First-principles data

gaseous tBuNHNH2, name: tert-butylhydrazine by G0W0@ωB97X-D3(BJ)//ωB97X-D3(BJ) (remark: not checked against measurements) -> negative of the energy of occupied level 14 relative to vacuum, counted from the highest, degenerate levels grouped 22.2 eV, negative of the energy of occupied level 15 relative to vacuum, counted from the highest, degenerate levels grouped 23.4 eV, negative of the energy of occupied level 16 relative to vacuum, counted from the highest, degenerate levels grouped 25.9 eV, negative of the energy of occupied level 17 relative to vacuum, counted from the highest, degenerate levels grouped 29.8 eV